Simulation summary

trigonal Mo2SeTe3 [P3m1] (under biaxial strain of -2.25% in the (0001) plane) was studied in revTPSS, where its calculated bandgap energy equals 0.4 eV.
rhombohedral KLiTaNbO6 [R3] was studied in DFT (LDA), where its calculated bandgap energy equals 2.4 eV.
Within DFT-PBE, hexagonal InCuAl2O4 [P-6m2] is found to have an E_f of -2.1 eV/atom.
hexagonal LiHgSi12 [P6/mmm] was studied in DFT-PBEsol (remark: doubtful: it relaxed to a cell whose proportions differ from the given one's by over 8%), where its E_f equals 0.6 eV/atom.
monoclinic AuInCl4 [C2/m] (0.5 GPa) was studied in PBE+D3(BJ) (remark: doubtful), where its hole effective mass (harmonic mean over directions) equals 3.215 m0.
Within PET-OMAD-S (machine-learned potential), W2MoO9 [Cmmm] (remark: without LO-TO splitting) is found to have a maximum zone-center phonon frequency (no LO-TO splitting) of 947 cm^-1.
Within DFT-r2SCAN, Cd4Se2STe [Pmm2] (-3% uniaxial strain along [100]) is found to have a calculated smallest valence-to-conduction band gap at the same k-point of 0.663 eV.
rhombohedral Ni4GeSi3 [R3] was studied in DFT-PBEsol, where its average volume per atom equals 12 A^3/atom.
Within MACE-MPA-0 (machine-learned potential), hexagonal Y3TiO6 [P-62m] (+2.25% biaxial (0001) strain at constant perpendicular cell length) is found to have an E_strained − E_unstrained of 9.558 meV atom⁻¹ and an avg. in-plane stress (+ = tension) of 3.764 GPa.
tetragonal Pb2ZrHfO6 [P4mm] was studied in MACE-MPA-0 (machine-learned potential), where its lowest ω_opt(Γ) (< 0 if imaginary) equals -58.54 cm^-1.
Within r2SCAN+D3(BJ), trigonal PbSiGe2 [P3m1] is found to have an average DOS within approximately ±0.2 eV of the Fermi level of 0.160 states/eV per atom.
rhombohedral InAlSe3 [R-3c] was studied in mBJ, where its conduction-band effective mass equals 0.09 m0.